Simulation summary

In2O3(111) (bixbyite, clean surface), Mo atom (bonded to 6 F, and to O of the surface) of intact adsorbed MoF6, adsorbate coverage of 0.56 per nm² | r2SCAN ΔSCF on r2SCAN+rVV10 geometries (remark: not checked against measurements; partly dissociated, with a bond stretched by over 18%; at best metastable, as a reacted form is lower; a bond of the surface opens; less sure for a transition metal in a compound) | initial-state contribution to the molybdenum 3d5/2 chemical shift from molybdenum with 6 bonded fluorine neighbours in MoF6 vapour -2.22 eV